Simulation summary

Task: estimate the LAK with a full core hole on r2SCAN geometries result for an O atom (neighbours Ga at 1.88 Å (which has 4 O), Zn at 2.06 Å (6 O), Ga at 2.15 Å (5 O), In at 2.18 Å (5 O)) in am-InGaZnO4 (melt-quench model no. 7, without defects, 1 eV smearing, energy calibration from the experimental ZnO peak position) (remark: such values missed their lab check; a learned potential made the glass).
Answer: O K-edge absorption onset at a cross section of 0.25 Mb 531.90 eV, intensity-weighted mean energy of the O K-edge absorption (528–548 eV) 538.70 eV, oxygen K-edge absorption peak energy (1st of 3 peaks) 533.5 eV, O K-edge absorption peak energy (2nd of 3 peaks) 537.1 eV and energy position of peak 3 of 3 in the O K-edge absorption spectrum 539.4 eV